According to GGA-PBEsol, the (311) surface plane of Ir₂Si (iridium silicide) [Fm-3m, no. 225] (11.8 Å film) has a work function Φ of 4.97 eV.
At the r²SCAN+rVV10 level, a Ni-for-Ga substitution (Ni_Ga) in chalcopyrite copper gallium diselenide [I-42d, no. 122] (1 in 10) (remark: doubtful: the moment doesn't fit the electron count, so bands are partly filled on this k-mesh) shows a total spin moment per cell of 2.87 μB and a largest atomic spin magnetic moment of 1.296 μB.